First-principles data

| formula | symmetry | system | theory | remark | result |
|---|---|---|---|---|---|
| wurtzite CdSe | P63mc | -1.5% uniaxial strain along [0001] | GGA-PBEsol | - | average Poisson strain 0.487 % |
| CoNi2Al6 | I4/mmm, No. 139 | - | SevenNet-0 (machine-learned potential) | without LO-TO splitting | top zone-centre optical mode 310 cm^-1 |
| CdCO | I212121, No. 24 | +2% biaxial strain parallel to (001) | GGA-PBE | - | elastic strain energy 1.153 meV per atom; mean in-plane stress (negative in compression) 0.538 GPa |
| TiTaRuCu | F-43m | -1.6% biaxial strain in the (001) plane | GGA-PBE | - | volume per atom 15 Å^3/atom |
| MgV2Nb2O9 | Cmc21, No. 36 | - | PBE+U | - | volume per atom 11 Å^3/atom |
| ordered W0.5Mo0.5Se0.5Te1.5 | P3m1, No. 156 | -3% biaxial strain parallel to (0001) | HSE06@PBE | - | calculated minimum direct band gap 1.419 eV |
| CuPt-ordered In0.5Ga0.5P | R3m, No. 160 | -0.75% biaxial strain parallel to (0001) | GGA-PBE | - | volume per atom 23 Å^3/atom |
| CsZr2P2 | I4/mmm, No. 139 | - | MS2 | - | electronic density of states near the Fermi level (within about 0.2 eV) 0.473 states/eV per atom |